First-principles data

| Crystal | Space group | System | Functional | me* [mₑ] |
|---|---|---|---|---|
| BiTlTe₂ | R-3m | carriers: electrons | HSE06 with spin-orbit coupling where it matters, over all directions | 0.15 |